formula & case & theory & position of the slab's highest filled level on the vacuum scale following the reaction and release of any volatile product [eV] & energy of the slab's lowest unoccupied state relative to the vacuum level after reaction and removal of any gas-phase product [eV] & outward dipole moment change Δμ per cell after the reaction step, relative to the surface before it, excluding any gas-phase product [e Å] \\
\hline
α-cristobalite SiO2(101) with a single-silanol surface concentration of 4.9 × 10¹⁴ cm⁻² & reaction O-AlEt2* + N2H4 → O-AlEt(NHNH2)* + C2H6 (co-reactant's ligand exchange; following O-H* + AlEt3 → O-AlEt2* + C2H6; the grafted Al is bonded to one O and one OH of the surface), 1.63 nm² supercell & r2SCAN+rVV10 & -5.82 & -1.14 & 0.63 \\